{"formula": "Hg5GaP2O", "sg": "I212121", "xc": "r2SCAN+rVV10", "formation energy from the elements [eV per atom]": -0.15}